formula; system; theory; remark; result
gaseous WCl2Br3; name: tribromodichlorotungsten; ωB97M-V//ωB97X-D3(BJ); not checked against measurements; "adiabatic ionization potential 8.59 eV; AEA 3.71 eV; anion VDE 3.85 eV"
gaseous GaMe2(iBu); name: isobutyldimethylgallium; CCSD(T)//ωB97X-D3(BJ); not checked against measurements; adiabatic ionization potential 8.14 eV
gaseous SbCl(NEt2); name: chloro(diethylamido)antimony; ωB97M-V//ωB97X-D3(BJ); not checked against measurements; adiabatic ionization potential 6.70 eV
gaseous Se(NEtMe)2; name: bis(ethylmethylamido)selenium; PBE0-D3(BJ)//ωB97X-D3(BJ); "not checked against measurements; the ion is at best metastable"; adiabatic ionization potential 6.94 eV
gaseous NbF3(OtBu); name: (tert-butoxo)trifluoroniobium; ωB97M-V//ωB97X-D3(BJ); not checked against measurements; adiabatic ionization potential 6.79 eV
gaseous TeCl(NEt2); name: chloro(diethylamido)tellurium; CCSD(T)//ωB97X-D3(BJ); "not checked against measurements; the ion is at best metastable"; adiabatic ionization potential 7.69 eV
gaseous Co(C2Me2)(CO)2(NO); name: (2-butyne)dicarbonyl(nitrosyl)cobalt; B2GP-PLYP-D3(BJ)//ωB97X-D3(BJ); not checked against measurements; "adiabatic ionization potential 7.14 eV; AEA 1.05 eV"
gaseous SbMePh; name: methyl(phenyl)antimony; ωB97M-V//ωB97X-D3(BJ); not checked against measurements; adiabatic ionization potential 7.07 eV